Mg3N2 [Ia-3], P on N's site, site 8a at 0 0 0 / r2SCAN with HSE06 band edges / number of unpaired spins in charge state +2: 2 / number of unpaired spins in charge state +1: 1 / number of unpaired spins in charge state 0: 0.00
orthorhombic perovskite YCoO3, Co-site vanadium / r2SCAN with HSE06 band edges / number of unpaired spins in charge state +2: 0.00 / number of unpaired spins in charge state +1: 3 / number of unpaired spins in charge state 0: 4
Cu2MgSiTeSe3 [Cm], N on Se's site, site 2a at 0.89 0 0.74 / r2SCAN with HSE06 band edges (remark: further charges may be stable) / number of unpaired spins in charge state 0: 1 / number of unpaired spins in charge state -1: 0.00
La2TiO5 [Pnma], interstitial La / r2SCAN with HSE06 band edges (remark: further charges may be stable) / number of unpaired spins in charge state +3: 0.00 / number of unpaired spins in charge state +2: 1 / number of unpaired spins in charge state +1: 2
orthorhombic Ga5As3Se3 [#25], point defect Cr_Ga, site 2g at 0 0.34 0.01 / r2SCAN+rVV10 with HSE06 band edges / number of unpaired spins in charge state +1: 2 / number of unpaired spins in charge state 0: 3 / number of unpaired spins in charge state -1: 4
SrPTe3 [P21/c], N on P's site / r2SCAN+rVV10 with HSE06 band edges / number of unpaired spins in charge state +2: 0.00 / number of unpaired spins in charge state +1: 1 / number of unpaired spins in charge state 0: 0.00 / number of unpaired spins in charge state -1: 1 / number of unpaired spins in charge state -2: 0.00
α-Si3N4, point defect P_N, site 6c at 0.0 0.69 0.04 / r2SCAN with HSE06 band edges / number of unpaired spins in charge state +2: 0.00 / number of unpaired spins in charge state +1: 1 / number of unpaired spins in charge state 0: 0.00 / number of unpaired spins in charge state -2: 0.00
monoclinic Mg2Si2As3P [#5], point defect V_P / r2SCAN with HSE06 band edges (remark: further charges may be stable) / number of unpaired spins in charge state +3: 0.00 / number of unpaired spins in charge state +1: 0.00 / number of unpaired spins in charge state 0: 1 / number of unpaired spins in charge state -1: 0.00
M'-type LuTaO4, point defect V_Lu / r2SCAN with HSE06 band edges (remark: further charges may be stable) / number of unpaired spins in charge state +3: 0.00 / number of unpaired spins in charge state +2: 1 / number of unpaired spins in charge state 0: 1 / number of unpaired spins in charge state -2: 1 / number of unpaired spins in charge state -3: 0.00
CuPt-type InGaP2, point defect V_P, site 3a at 0 0 0.62 / r2SCAN with HSE06 band edges / number of unpaired spins in charge state +1: 0.00 / number of unpaired spins in charge state 0: 1 / number of unpaired spins in charge state -1: 0.00
cubic Ga8As7P [#216], point defect P_i / r2SCAN with HSE06 band edges / number of unpaired spins in charge state +1: 0.00 / number of unpaired spins in charge state 0: 1 / number of unpaired spins in charge state -1: 0.00
monoclinic Na2Sb4O7 [#15], point defect Mg_Na / r2SCAN with HSE06 band edges / number of unpaired spins in charge state +1: 0.00 / number of unpaired spins in charge state 0: 1 / number of unpaired spins in charge state -1: 0.00